Simulation summary

PBEsol at r2SCAN's lattice predicts that V_Se-Li_Zn in zinc selenide (defect charge -1, point group C3v) (remark: the structure may be metastable in r2SCAN) has a mean distance from Li to 3 Se neighbours (for the defect's Li, 64-site cell, one k-point) of 2.488 Å.